L21 Ru2TiAl, (110)-oriented surface by r²SCAN → electron work function 4.59 eV
aluminium orthoborate [No. 182] by HISS → computed electronic band gap at the HISS level 6.50 eV, offset of the lowest direct gap above the band gap calculated with HISS 0.44 eV
Rb2KCd7TlIn3Sb13 [Cm], temperature: 300 by Boltzmann equation in r²SCAN+rVV10 → mean κ_lat at T = 300 K obtained by solving the phonon Boltzmann equation with r2SCAN force constants 0.31 W/mK, lattice thermal conductivity along the least conductive direction at 300 K (BTE, r2SCAN) 0.30 W/mK, r2SCAN Boltzmann-transport lattice thermal conductivity anisotropy (highest/lowest direction) at 300 K 1.12, mode-averaged phonon linewidth normalized by frequency at 300 K in r2SCAN with van der Waals corrections 6.5 %
Ga8Sn2O15 [C2/c] by r²SCAN → volume per atom 10.5 Å³/atom
LuCu3In2O6 [No. 12] by r²SCAN+U → compression modulus 136 GPa
Rb3Ca2VMo2O12 [No. 15] by r²SCAN → volume per atom 17.6 Å³/atom
PdGe3O8 [No. 65], temperature: 300 by Boltzmann equation in r²SCAN → r²SCAN-calculated mean κ_ph at 300 K 39.2 W/mK, lattice thermal conductivity along the least conductive direction at 300 K (BTE, r2SCAN) 31.02 W/mK, r2SCAN Boltzmann-transport lattice thermal conductivity anisotropy (highest/lowest direction) at 300 K 1.70, mean relative spectral width of the phonon modes at 300 K from Boltzmann transport theory at the r²SCAN level 0.76 %, ratio of coherence conductivity κ_c to total lattice thermal conductivity κ_L at 300 K (BTE with the r2SCAN functional) 1.19 %
KSbS2 [No. 9] by r²SCAN+rVV10 → ΔH_f -0.84 eV/atom